DFT results

When I4/mcm Ta5Si3(101) on Fm-3m Pd(111) is calculated with r2SCAN+rVV10, the ideal work of separation is 4.79 J/m^2, the minimum interfacial distance is 2.39 Å and the work function of Ta5Si3 minus that of Pd is -1.18 eV.
We ran r2SCAN+rVV10 on Nb(110) on a CoSi(110) substrate and found that its film–substrate separation is 1.74 Å.
When the ferroelectric orthorhombic HfO2(100)/CaMnO3(010) heterojunction is calculated with r2SCAN+rVV10 with HSE06 band edges, the valence band offset (HfO2 relative to CaMnO3) is -1.46 eV and the conduction band offset (HfO2 relative to CaMnO3) is 2.67 eV.
We ran r²SCAN on a substitutional Ga impurity (Ge or Si site) at the SiO2/Si0.75Ge0.25(001) interface (sheet concentration of 0.83×10¹⁴ atoms/cm²) (remark: a nearly equal site gives another shift; includes band bending; an idealized interface; this method failed its lab check) and found that its ΔV_dopant (electron energy, SiO2 − Si0.75Ge0.25) is 0.22 eV.
We ran r2SCAN+rVV10 with HSE06 band edges on a WSTe/W0.5Mo0.5Se2 van der Waals heterostructure (remark: this method failed a lab check: barrier for holes) and found that its valence band offset (W0.5Mo0.5Se2 relative to WSTe) is -0.743 eV.
We ran r2SCAN+rVV10 on P212121 BaGeO3(001) on P-3m1 SrMg2Sb2(10-11) and found that its ideal work of separation is 0.70 J/m^2, its minimum interfacial distance is 2.01 Å and its dipole potential step across the interface is -1.76 eV.
We ran a dielectric-dependent hybrid + spin-orbit coupling on LaInO3/PbHfO3 on LaInO3(001) and found that its valence band offset (LaInO3 relative to PbHfO3) is -0.651 eV, its calculated Eg(LaInO3) is 4.780 eV and its calculated Eg(PbHfO3) is 3.333 eV.
We ran r2SCAN+rVV10 with HSE06 band edges on the MgO(100)/Pb2ZrTiO6(110) [perovskite (100)] heterojunction and found that its valence band offset (MgO relative to Pb2ZrTiO6) is -0.68 eV.
When MnPt(101)/OsAs2(010) is calculated with r2SCAN+rVV10 with HSE06 band edges (remark: this method failed a lab check: a barrier's change between two metals on one substrate), the Ec − EF at the interface is 0.18 eV and the EF − Ev at the interface is 1.07 eV.
We ran r²SCAN on NiSi deposited on Si(110), with Al segregated at the interface and found that its areal energy density of the interface is 1.16 J/m^2.
When Pt(001) on a BaWO4(001) substrate is calculated with r2SCAN+rVV10, the film–substrate separation is 2.28 Å.
When Ag5SbS4(010) deposited on SnTe(111) is calculated with r2SCAN+rVV10, the ideal work of separation is 0.38 J/m^2, the minimum interfacial distance is 2.82 Å and the dipole potential step across the interface is 0.47 eV.
When a Rh3Ru gate electrode on amorphous HfO2 is calculated with r²SCAN (remark: a learned potential made the glass; this method failed a lab check: effective work function on HfO₂), the effective gate work function φm,eff is 4.520 eV.
When Hf2Ga deposited on GaN(10-10) is calculated with r²SCAN, the areal energy density of the interface is -0.66 J/m^2.
We ran r2SCAN+rVV10 on Ta2Si(112) deposited on CsCuO(110) (remark: this method failed a lab check: work of separation) and found that its ideal work of separation is 0.74 J/m^2.
We ran r²SCAN on TiB deposited on β-Ga2O3(001) and found that its areal energy density of the interface is -1.72 J/m^2.